Calculated properties

* low-density a-InGaZnO4 model with ρ = 5.24 g·cm⁻³, O atom (neighbours Ga at 1.87 Å (which has 5 O), Zn at 1.96 Å (4 O), In at 2.10 Å (5 O)), melt-quench model no. 4, without defects, 1 eV smearing, energy calibration from the experimental ZnO peak position: LAK with a full core hole on r2SCAN geometries (remark: such values missed their lab check; a learned potential made the glass) O K-edge XANES onset energy at σ = 0.25 Mb 531.62 eV, O K-edge XAS intensity-weighted average energy (IWAE, 528–548 eV) 538.58 eV, photon energy of the 1st of 3 absorption maxima at the oxygen K edge 534.3 eV, photon energy of O K-edge absorption peak 2 of 3 538.7 eV, oxygen K-edge NEXAFS peak position (3rd peak out of 3) 543.2 eV